DFT results

- Ru(C6H6)···NH3 precursor complex on the gas-phase oxidative-addition pathway to RuH(C6H6)(NH2), triplet state: ωB97X-D3(BJ) net Hirshfeld charge on the first reactant moiety -0.19 e, total spin population on the atoms of the first reactant 1.93
- reactant complex of the gas-phase oxidative addition Ru(cymene) + NH3 → RuH(cymene)(NH2), triplet; cymene: p-cymene: ωB97X-D3(BJ) net Hirshfeld charge on the first reactant moiety -0.18 e, total spin population on the atoms of the first reactant 1.93
- reactant complex of the gas-phase oxidative addition MoCp(CO)(NO) + CH3CH2I → Mo(C2H5)CpI(CO)(NO), multiplicity: singlet: ωB97X-D3(BJ) net Hirshfeld charge on the first reactant moiety -0.21 e
- intermediate species in the vapor-phase oxidative addition RhCl3 + H2 → RhH2Cl3, spin singlet, original and newly formed bonds coexisting: ωB97X-D3(BJ) net Hirshfeld charge on the first reactant moiety -0.10 e
- the reactant complex of the gas-phase oxidative addition Ru(cymene) + SiH2Cl2 → RuH(SiHCl2)(cymene), triplet; cymene: p-cymene: ωB97X-V net Hirshfeld charge on the first reactant moiety 0.05 e, total spin population on the atoms of the first reactant 2.00
- RuCl4···NH3 precursor complex on the gas-phase oxidative-addition pathway to RuH(NH2)Cl4, multiplicity: singlet: ωB97X-D3(BJ) net Hirshfeld charge on the first reactant moiety -0.24 e
- reactant complex of the gas-phase reaction MoOF4 + cyclo[NHSiH2NHSiH2] → Mo(cyclo[NSiH2NHSiH2])(OH)F4, singlet; second reactant: a molecular model of a silazane ring of two Si; surface modeled: silicon nitride: ωB97X-D3(BJ) net Hirshfeld charge on the first reactant moiety -0.20 e
- intermediate of the gas-phase oxidative addition Rh(acac) + H2 → RhH2(acac), triplet, with both the old and the new bonds; acac: acetylacetonate: ωB97X-D3(BJ) net Hirshfeld charge on the first reactant moiety -0.01 e, total spin population on the atoms of the first reactant 1.95
- the reactant complex of the gas-phase reaction Mo(cyclo[CH2CHCHCHCHCHCH])(CO)2 + cyclo[NHSiH2NHSiH2] → MoH(cyclo[CH2CHCHCHCHCHCH])(cyclo[NSiH2NHSiH2])(CO)2, singlet; second reactant: a molecular model of a silazane ring of two Si; surface modeled: silicon nitride: ωB97X-D3(BJ) net Hirshfeld charge on the first reactant moiety 0.21 e
- entrance-channel complex of the gas-phase RhCl3 + AlI3 → RhCl2I + AlClI2 exchange reaction, multiplicity: singlet: ωB97X-D3(BJ) net Hirshfeld charge on the first reactant moiety 0.28 e
- intermediate of the gas-phase reaction Hf(CH3O)(MeCp)2(CH3) + cyclo[NHSiH2NHSiH2] → Hf(NHSiH2NHSiH2OCH3)(MeCp)2(CH3), singlet, with both the old and the new bonds; second reactant: a molecular model of a silazane ring of two Si; surface modeled: silicon nitride: ωB97X-D3(BJ) net Hirshfeld charge on the first reactant moiety 0.19 e
- RuHCl3···AlH2Cl product complex formed by gas-phase ligand exchange between RuCl4 and AlH3, multiplicity: singlet: ωB97X-D3(BJ) net Hirshfeld charge on the first reactant moiety -0.26 e
- the reactant complex of the gas-phase oxidative addition MoCp(CO)(NO) + CH3OH → MoH(CH3O)Cp(CO)(NO), singlet: ωB97X-D3(BJ) net Hirshfeld charge on the first reactant moiety -0.21 e
- the reactant complex of the gas-phase reaction Si(CH3)2(N(CH3)2)2 + cyclo[NHSiH2NHSiH2] → Si(CH3)2(N(CH3)2)(NHSiH2NHSiH2N(CH3)2), singlet; second reactant: a molecular model of a silazane ring of two Si; surface modeled: silicon nitride: ωB97X-D3(BJ) net Hirshfeld charge on the first reactant moiety 0.18 e
- reactant complex of the gas-phase reaction HfCpCl3 + cyclo[NHSiH2NHSiH2] → Hf(cyclo[NSiH2NHSiH2])CpCl2 + HCl, singlet; second reactant: a molecular model of a silazane ring of two Si; surface modeled: silicon nitride: ωB97X-D3(BJ) net Hirshfeld charge on the first reactant moiety -0.09 e